Crystal	Symmetry	Functional	Imaginary dielectric function ε_2 (interband only) at 0.5 eV	Imaginary dielectric function ε_2 (interband only) at 0.75 eV	Imaginary dielectric function ε_2 (interband only) at 1 eV	Imaginary dielectric function ε_2 (interband only) at 1.25 eV	Imaginary dielectric function ε_2 (interband only) at 1.5 eV	Imaginary dielectric function ε_2 (interband only) at 2 eV
ZnGa2Sn2	P4/mbm, tetragonal	r²SCAN	213	142	108	55	32	15
Y2Cu4GaSi3	P-4m2, tetragonal	r²SCAN	61	30	22	15	13	16